1. cadmium monoxide, film with its surfaces parallel to the (10-10) planes, about 12 Å thick, with copper in place of the outermost cadmium: vdW-DF-C09 work function 5.66 eV
2. zirconium titanium selenide ZrTiSe4 [P2/m], 2D sheet, 2L: DFT-LDA work function 5.63 eV
3. NiAs-type nickel bismuthide (10-10), slab thickness = 10.7 Å: r2SCAN meta-GGA work function 4.21 eV
4. GeAsSe, substitutional Ga on the Ge site (site 2 of 2) in a sheet, on 1 of 8 sublattice sites: DFT (PBEsol) work function 5.63 eV
5. PtNiSi2 [P4mm], (110) surface, 4.6 Å film: DFT-LDA work function 5.21 eV
6. Ir4Pd intermetallic [C2/m], (100) slab, slab thickness = 7.9 Å: DFT (PBE) work function 5.35 eV
7. moly disilicide, film with its surfaces parallel to the (001) planes, about 8 Å thick, with arsenic in place of the outermost silicon: rev-vdW-DF2 work function 5.14 eV
8. tungsten aluminum nitride WAlN2 [P3m1], (11-20) slab, slab thickness = 4.5 Å: DFT (PBE) work function 3.27 eV